Simulation summary

With MVS, we obtain for TiMnFePt (Pmmm, no. 47) (+2.4% uniaxial deformation along [001], cell otherwise fixed) (remark: doubtful) a net magnetization of 1.22 Bohr magnetons per atom.
Calculations on Gd4BiSbN4 (P4/mmm, no. 123) (with the lattice vectors of Gd4BiSbO4) with DFT-r2SCAN yield a net magnetization of 2.47 Bohr magnetons per atom.
With DFT-r2SCAN, we obtain for Sr3Fe2SnSe9 (P-3m1, no. 164) a net magnetization of 0.44 Bohr magnetons per atom.
Calculations on trimanganese silicide (P63/mmc, no. 194) (with the lattice vectors of Mn3Ge) with SCAN+rVV10 yield a net magnetization of 1.35 Bohr magnetons per atom.